| Compound | Case | Method | Remark | Result |
|---|---|---|---|---|
| initially bare bixbyite-type In₂O₃(111) after O → 2 Br exchange at 0.6 O sites per nm² | surface unit cell of 1.78 nm² | r2SCAN+rVV10 | - | mean Bader charge before the modification (surface In bonded to 1 Br of the added atoms) 1.91 e; mean Bader charge after the modification (surface In bonded to 1 Br of the added atoms) 1.89 e; mean length of the intact back bonds to O before the modification (surface In bonded to 1 Br of the added atoms) 2.183 Å; mean length of the intact back bonds to O after the modification (surface In bonded to 1 Br of the added atoms) 2.166 Å |
| missing Ir atom in the fcc Ir(311) surface | non-reconstructed surface | RPBE + transition-state theory with r2SCAN vibrations | the same calculation in r2SCAN missed its lab check on pure metals' adatoms | log10 of the defect's own diffusion coefficient in cm²/s at 300 °C (along [0-11]) -17.0; log10 of the surface mass-transport diffusivity δD in cm³/s at 100 °C (along [0-11]) -40.4; log10 of the surface mass-transport diffusivity δD in cm³/s at 300 °C (along [0-11]) -29.5; log10 of the surface mass-transport diffusivity δD in cm³/s at 400 °C (along [0-11]) -26.5 |